Computed values

DFT (r2SCAN) run on CaSn2Te3 in Immm finished: computed band gap = 0.78 eV
DFT (r2SCAN) run on Li5ZnNbN4 in Pmmn finished: computed band gap = 3.11 eV
hybrid DFT (HSE06) run on K2SbOF5 in P4nc finished: computed band gap = 5.27 eV
hybrid DFT (HSE06) run on Be27PoS26 in P3m1 finished: computed band gap = 3.38 eV
hybrid DFT (HSE06) run on NaLaTi2O6 in R32 finished: computed band gap = 3.64 eV
DFT (r2SCAN) run on barium zinc oxide (BaZnO2) in P3121 finished: computed band gap = 2.85 eV
DFT (r2SCAN) run on VOsIrZn in P4/nmm finished: computed band gap = 0.00 eV
GW (G0W0 from r2SCAN) run on Ba2C3 in C2/m, start: r²SCAN finished: computed band gap = 0.87 eV